2H-niobium diselenide (P6₃/mmc), neutral Se vacancy defect, 24-atom supercell, Nb-rich conditions
functional: PBE
remark: doubtful: it includes the strain energy of another functional's geometry
defect formation enthalpy ΔHf: 0.75 eV

vacancy-ordered double perovskite rubidium hexachlorotellurate (Fm3̄m), neutral Cl interstitial, 36 atoms per supercell, pure elements as reference
functional: PBEsol
remark: doubtful: it includes the strain energy of another functional's geometry
defect formation enthalpy ΔHf: 0.87 eV

Hf2NbCN2 (P3m1), neutral C vacancy, 24-atom cell, from the pure elements
functional: PBEsol
defect formation enthalpy ΔHf: 1.56 eV

tetragonal ordered Ge₀.₅Si₀.₅O₂ (P4̄2₁m), neutral Si-on-Ge antisite defect, 24 atoms per supercell, pure elements as reference
functional: PBEsol
remark: doubtful
defect formation enthalpy ΔHf: -2.77 eV

tetragonal Li-La-In compound LiLaIn₆ (P4/mmm), neutral In vacancy defect (next to 8 In and 4 La), 32 atoms per supercell, pure elements as reference
functional: MACE-MPA-0 (machine-learned potential)
defect formation enthalpy ΔHf: 0.85 eV

monoclinic GeSiN₂O (Cm), neutral Si-on-Ge antisite defect, 30 atoms per supercell, pure elements as reference
functional: PBEsol
defect formation enthalpy ΔHf: -2.64 eV

monoclinic tungsten molybdenum sulfide (W₂MoS₆) (Cm), neutral H interstitial defect, 36 atoms per supercell, pure elements as reference
functional: MACE-MPA-0 (machine-learned potential)
remark: doubtful: it includes the strain energy of another functional's geometry
defect formation enthalpy ΔHf: 0.69 eV

BiSbSeTe2 (P1), neutral Bi vacancy (next to 1 Se and 5 Te), 30-atom cell, from the pure elements
functional: LDA
defect formation enthalpy ΔHf: 1.75 eV